First-principles data

alpha-Al2O3 (R-3c), C on Al's site next to C on Al's site, charge +3, spin 1/2, about C1 symmetry, nucleus: Al with 6 O at 1.83 to 2.00 Å, 1.89 Å from the atom with the most spin / PBEsol on HSE06 geometries / quadrupole coupling eQVzz/h of ²⁷Al -1.93 MHz / net spin on the atom (in its Voronoi cell) -0.005 electrons
wurtzite AlN (P6_3mc, hexagonal), Hf_Al-O_N, charge -1, spin 1/2, about Cs symmetry, nucleus: Al with 4 N at 1.88 to 1.89 Å, 5.32 Å from the atom with the most spin, mean of 2 alike / r2SCAN on HSE06 geometries / quadrupole coupling eQVzz/h of ²⁷Al 1.67 MHz / net spin on the atom (in its Voronoi cell) 0.007 electrons
alpha-quartz SiO2, Al_Si-Zr_Si, charge 0, spin 1/2, about C1 symmetry, nucleus: Al with 4 O at 1.69 to 1.80 Å, part of the defect, 1.8 Å from the atom with the most spin / DD-PBE0 on HSE06 geometries (remark: HSE06, which gave the structure, may spread the hole too far) / quadrupole coupling eQVzz/h of ²⁷Al 15.9 MHz / net spin on the atom (in its Voronoi cell) -0.012 electrons